Computed values

Task: estimate the r²SCAN result for Pt4PdTa [No. 12].
Answer: elastic tensor component C44 139 GPa, elastic tensor component C55 83.3 GPa, elastic tensor component C66 118 GPa, elastic tensor component C15 17.1 GPa, elastic tensor component C25 0.5 GPa and elastic tensor component C35 -26.4 GPa